When cubic La₃Te₄ (I4̄3d) is calculated with r2SCAN+rVV10, the average volume of lanthanum atoms by Bader partitioning is 23.4 Å^3 and the average volume of tellurium atoms by Bader partitioning is 38.7 Å^3.
When BaCu3Zn (P21/m) is calculated with r2SCAN, the average volume of barium atoms by Bader partitioning is 30.6 Å^3, the average volume of copper atoms by Bader partitioning is 18.3 Å^3 and the average volume of zinc atoms by Bader partitioning is 22.0 Å^3.